* PtTa8 (space group #139), neutral Ta vacancy (V_{Ta}) (14-fold site), simulation box of 27 atoms: r2SCAN density of states within about 0.4 eV of the Fermi energy 0.787 states/eV per atom
* K3Ta2PbO9 (space group P-3m1): HSE12 density of states within about 0.4 eV of the Fermi energy 0.358 states/eV per atom
* TaCa3O6 (space group #148), neutral O vacancy (V_{O}) (site 2 of 2), simulation box of 40 atoms: HSE06 density of states within about 0.4 eV of the Fermi energy 0.555 states/eV per atom
* Ba4BiSe2 (space group I41/amd), La substituting for Ba, 1 in 16: HSE06 density of states within about 0.4 eV of the Fermi energy 0.575 states/eV per atom
* YHf5In8 (space group Cmmm), close pair: r²SCAN+SOC density of states within about 0.4 eV of the Fermi energy 0.609 states/eV per atom
* HfFeMnSi2 (space group #119): r2SCAN density of states within about 0.4 eV of the Fermi energy 0.414 states/eV per atom, spin polarization near EF 15.45 %, largest local spin magnetic moment μ_spin 2.774 μB
* Co2NiCu5 (space group Pmm2), neutral Ni vacancy, 32-atom cell: PBEsol density of states within about 0.4 eV of the Fermi energy 0.762 states/eV per atom, spin polarization near EF -42.85 %, total spin moment per cell 13.02 μB, largest local spin magnetic moment μ_spin 1.629 μB
* Sr2CaPt7Al2 (space group C2/m), Zn substituting for Al, 1 in 6: HSE06 density of states within about 0.4 eV of the Fermi energy 0.299 states/eV per atom
* Rh4TiMg3 (space group #123), Rh-site Pd (Pd_{Rh}), 1 in every 16 substituted: r²SCAN+D3(BJ) density of states within about 0.4 eV of the Fermi energy 0.346 states/eV per atom
* Ti2Ta2Co (space group I4/mmm), neutral Ta-on-Co antisite, 25-atom cell: r2SCAN density of states within about 0.4 eV of the Fermi energy 1.019 states/eV per atom, spin polarization near EF 5.39 %, total spin moment per cell 0.803 μB, largest local spin magnetic moment μ_spin 1.082 μB
* Au6AgSn8 (space group R-3): PBEsol density of states within about 0.4 eV of the Fermi energy 0.398 states/eV per atom
* Si3C (space group #187): HSE06 density of states within about 0.4 eV of the Fermi energy 0.110 states/eV per atom
* Ti4AuC2As (space group P-6m2), Ag substituting for Au, 1 in 4: rMS-RPBEl density of states within about 0.4 eV of the Fermi energy 0.616 states/eV per atom
* MgAu5Cu4 (space group P4/mmm), neutral Cu-on-Mg antisite, 40-atom cell: r2SCAN density of states within about 0.4 eV of the Fermi energy 0.278 states/eV per atom
* Au3GaAl2 (space group P21/m): rMS-RPBEl density of states within about 0.4 eV of the Fermi energy 0.265 states/eV per atom
* Sc5Ge3 (space group P63/mcm), Lu substituting for Sc (8-fold site), 1 in 20: SOGGA11 density of states within about 0.4 eV of the Fermi energy 0.670 states/eV per atom
* Ga2Hf8C3N3 (space group #164): vdW-DF3-opt1 density of states within about 0.4 eV of the Fermi energy 0.242 states/eV per atom
* NiAs-type TiSe (space group P63/mmc), Re substituting for Ti, 1 in 18: optB88-vdW density of states within about 0.4 eV of the Fermi energy 0.770 states/eV per atom
* Ti2V3Si4 (space group P21/c): PBEsol density of states within about 0.4 eV of the Fermi energy 0.539 states/eV per atom, shear modulus (VRH average) 119.8 GPa, Hill Young's modulus EH 294.7 GPa, Hill-averaged Poisson ratio 0.230, longitudinal sound velocity vl (polycrystalline) 8.323 km s⁻¹, aggregate shear-wave velocity VS 4.930 km s⁻¹
* PdNbGe (space group #189), neutral H interstitial defect (H_{i}), simulation box of 27 atoms: r2SCAN density of states within about 0.4 eV of the Fermi energy 0.633 states/eV per atom
* Co2ZrSc (space group #225): PBEsol (remark: doubtful) density of states within about 0.4 eV of the Fermi energy 0.719 states/eV per atom, largest local spin magnetic moment μ_spin 0.683 μB
* SrMgCu2Si2 (space group P-3m1), neutral Cu-on-Si antisite, 24-atom cell: r2SCAN density of states within about 0.4 eV of the Fermi energy 0.383 states/eV per atom
* TiTa3C3Si (space group #8), neutral Ta vacancy (V_{Ta}) (site 3 of 3), simulation box of 24 atoms: LDA density of states within about 0.4 eV of the Fermi energy 0.323 states/eV per atom
* TaWCr2 (space group Fm-3m): PBEsol density of states within about 0.4 eV of the Fermi energy 0.603 states/eV per atom